Within LDA, MgVI₄ in C2/m (120° spin spiral) is found to have a magnetic moment of 0.00 Bohr magnetons per atom.
BaAl4 in I4/mmm (+1.5% biaxial strain in the (001) plane) was studied in PBEsol+D3, where its atomic volume equals 23.0 Å³/atom.
Cu2ZrTe3 in P21/m was studied in HSE12s, where its calculated minimum direct band gap equals 0.491 eV.
MgCs₂SiTeSe₃ in Cm was studied in PET-OMat-S (machine-learned potential), where its atomic volume equals 35.1 Å³/atom.
NaLiZnS₂ in P3m1 was studied in TASK, where its electron band mass equals 0.29 m_e.
ScAlSi2 in P-3m1 was studied in r²SCAN, where its lowest zone-centre optic mode frequency (negative when imaginary) equals 113.7 cm⁻¹.
Si₃CO₈ in C2 was studied in r²SCAN, where its atomic volume equals 14.0 Å³/atom.
Within r²SCAN, Mg₄CdZnS₆ in P2/m is found to have a hole effective mass (harmonic mean over directions) of 0.797 m_e.
Bi₂AsTe in R3̄m was studied in PET-OMat-S (machine-learned potential), where its formation energy from the elements equals -0.04 eV/atom.
Within r2SCAN+rVV10, V₂CrS₄Se₂ in P3m1 is found to have an electronic density of states near the Fermi level (within about 0.2 eV) of 0.342 states/eV per atom, a spin polarization ratio near the Fermi energy of 24.39 % and a largest on-site spin moment of 2.465 μB.
MgCd₂SnO₄ in Imm2 (under 10 GPa pressure) was studied in vdW-DF-cx, where its electronic density of states near the Fermi level (within about 0.2 eV) equals 0.104 states/eV per atom.
C₄H₅BrClN₃ in P1̄ was studied in HISS, where its electron band mass equals 3.23 m_e.
NiTe₂O₆F₂ in P3̄ was studied in HSE06, where its largest on-site spin moment equals 1.688 μB.
Li₂InNiF₈ in Cmmm (under 6 GPa pressure) was studied in TASK, where its magnetic moment equals 0.25 Bohr magnetons per atom.
Within r²SCAN, CsVBr₆ in F4̄3m is found to have an energy at which optical absorption first reaches 10 per micrometre of 1.050 eV, an optical constant n at 193 nm of 1.587 and an extinction coefficient at 193 nm of 0.035.
stannite-type Cu₂ZnSiTe₄ (ε_[110] = +1.5%, uniaxial) was studied in r²SCAN, where its ΔE vs. the undeformed cell equals 1.431 meV atom⁻¹ and its axial stress under uniaxial loading (tensile positive) equals 1.071 GPa.